Computed values

Au$_{3}$Na$_{3}$H$_{4}$F$_{2}$ in Cm, no. 8 / r²SCAN / electron effective mass m*: 0.41 mₑ